## FePtNi$_6$ in Pmm2
LDA results
density of states N(E) averaged over approximately E$_F$ ± 0.2 eV: 1.280 states/eV per atom
DOS spin polarization near E$_F$: -66.34 %
maximum spin magnetic moment on a single atom: 2.760 Bohr magnetons

## WCrP$_2$I$_2$ in P$\bar{6}$m2
LDA results
density of states N(E) averaged over approximately E$_F$ ± 0.2 eV: 0.546 states/eV per atom

## Mo$_4$ZrN$_5$ in Immm
r²SCAN+rVV10 results
density of states N(E) averaged over approximately E$_F$ ± 0.2 eV: 0.478 states/eV per atom

## AlMoCo$_4$ in F$\bar{4}$3m
PBEsol results
density of states N(E) averaged over approximately E$_F$ ± 0.2 eV: 1.350 states/eV per atom
DOS spin polarization near E$_F$: -9.77 %
maximum spin magnetic moment on a single atom: 0.221 Bohr magnetons

## Ni$_2$MnGa in Fm$\bar{3}$m
PBEsol results
density of states N(E) averaged over approximately E$_F$ ± 0.2 eV: 0.678 states/eV per atom
mean carrier speed at the Fermi energy: 4.209 10⁵ m/s
DOS spin polarization near E$_F$: -31.28 %
maximum spin magnetic moment on a single atom: 3.183 Bohr magnetons
lab value: ordered moment = 2.27 μB (for Mn, 230 K, Mn on Mn site)

## TiMoSi$_4$ in Amm2, ε$_{biax}$ = +3% in the (001) plane
revTPSS results
density of states N(E) averaged over approximately E$_F$ ± 0.2 eV: 0.694 states/eV per atom

## La$_3$Mn$_3$Al$_2$C$_2$ in P$\bar{4}$m2, at 12 GPa
LDA results
density of states N(E) averaged over approximately E$_F$ ± 0.2 eV: 0.833 states/eV per atom
DOS spin polarization near E$_F$: -18.49 %
maximum spin magnetic moment on a single atom: 2.546 Bohr magnetons

## V$_2$O$_5$ in I4/mmm, keeping the Ta$_2$O$_5$ lattice
LDA results
density of states N(E) averaged over approximately E$_F$ ± 0.2 eV: 0.397 states/eV per atom